Computed values

Task: estimate the r2SCAN+D3(BJ) result for the (10-10) surface plane of HfCaN2 (space group R-3m) (9.4 Å thin film).
Answer: work function 3.86 eV

Task: estimate the r2SCAN result for a neutral As antisite on the Ni site (As_Ni) in nickeline (NiAs) (space group P6_3/mmc) (32 atoms/cell).
Answer: density of states within about 0.4 eV of the Fermi level 0.495 states/eV per atom

Q: What does SCAN+rVV10 give for the (10-10) surface plane of β-Be3N2 (4.9 Å thin film) (remark: doubtful: it includes the strain energy of another functional's geometry)?
A: The surface energy is 1.92 J/m².

Task: estimate the HSE06 result for the (100) surface plane of Al4InSb5 (space group I-4) (19.7 Å thin film).
Answer: calculated band gap 0.91 eV

Q: What does r2SCAN give for AuPd5Mg4 (space group P4/mmm)?
A: The density of states within about 0.2 eV of the Fermi level is 0.274 states/eV per atom.

Task: estimate the HSE06 result for the (110) surface plane of Al5Ni2Co2Ir (space group P4mm) (4.1 Å thin film).
Answer: net moment 0.37 μB per atom

Q: What does PBEsol give for Na5HCl4 (space group C2/m)?
A: The volume is 20.7 Å³ per atom.

Task: estimate the HSE06 result for the (001) surface of Ba2MgO3 (space group C2/c) (18.7 Å film).
Answer: calculated band gap 3.85 eV

Task: estimate the N12 result for the (100) surface of Ta2VSi2 (space group P4/mbm) (12.9 Å film).
Answer: density of states within about 0.2 eV of the Fermi level 0.711 states/eV per atom

Q: What does vdW-DF-cx give for an isolated sheet of SnCu2Cl6 (space group R-3) (1 layer thick)?
A: The ionization potential is 5.84 eV.

Q: What does r2SCAN+D3(BJ)-ATM give for α-Zn3BPO7?
A: The calculated widest gap near the Fermi level is 3.997 eV and the calculated gap between filled and empty levels is 3.997 eV.

Task: estimate the HSE06 result for In substituting for Sn in La3Y2Sn3 (space group P63/mcm) (1 in 12) (remark: doubtful: it includes the strain energy of another functional's geometry).
Answer: substitution energy 0.93 eV

Q: What does PBEsol give for As substituting for O in BeO (space group P42/mnm) (1 in 16)?
A: The net spin moment of the cell is 1 μB and the largest spin moment on one atom is 0.249 μB.

Q: What does optB88-vdW give for ScNi6P4 (space group P-6m2)?
A: The density of states within about 0.4 eV of the Fermi level is 0.540 states/eV per atom.

Task: estimate the PET-OMat-S (machine-learned potential) result for a neutral N-site vacancy (V_N) (site 1 of 2) in Al5N4P (space group I-4m2) (50-atom supercell, referenced to the pure elements).
Answer: defect formation energy 4.47 eV

Q: What does LDA give for Se substituting for P (Se_P) (site 4 of 7) in Al6BP7 (space group R3m) (1 out of 21) (remark: doubtful: it includes the strain energy of another functional's geometry)?
A: The substitution energy is 0.52 eV.

Task: estimate the optB86b-vdW result for a neutral Si-on-V antisite in V2CSi (space group P63/mmc) (32-atom cell).
Answer: density of states within about 0.4 eV of the Fermi level 0.618 states/eV per atom

Q: What does PBEsol give for a neutral Co antisite on the Fe site (Co_Fe) (14-fold site) in PtCo4Fe3 (space group I4/mmm) (32 atoms/cell)?
A: The density of states within about 0.4 eV of the Fermi level is 0.866 states/eV per atom, the spin polarisation near the Fermi level is -51.80 %, the net spin moment of the cell is 60.51 μB and the largest spin moment on one atom is 2.874 μB.

Task: estimate the BEEF-vdW result for SnMnSr3O7 (space group I4mm) (remark: not the ground state).
Answer: density of states within about 0.4 eV of the Fermi level 0.335 states/eV per atom, spin polarisation near the Fermi level 50.04 % and largest spin moment on one atom 2.688 μB

Task: estimate the TM result for the (110) surface plane of AgBaAsTe3 (space group P2_1/m) (3.9 Å thin film).
Answer: ionization potential 4.75 eV

Task: estimate the vdW-DF3-opt2 result for Al4Sc5La (space group P4/mmm) (remark: doubtful: it includes the strain energy of another functional's geometry).
Answer: energy of formation -0.37 eV per atom

Q: What does SCAN+rVV10 give for Eu substituting for Sr (Eu_Sr) in MgCa3Sr (space group Pm-3m) (1 out of 6)?
A: The density of states within about 0.4 eV of the Fermi level is 1.028 states/eV per atom, the spin polarisation near the Fermi level is 10.68 %, the net spin moment of the cell is 5.878 μB and the largest spin moment on one atom is 6.834 μB.

Q: What does HISS give for a neutral Y interstitial in Y5Ni2As (space group Fmmm) (32-atom cell)?
A: The density of states within about 0.4 eV of the Fermi level is 0.594 states/eV per atom.

Task: estimate the MS-PBEl result for the (100) surface plane of OsThSi3 (space group I4mm) (10.5 Å thin film).
Answer: work function 4.03 eV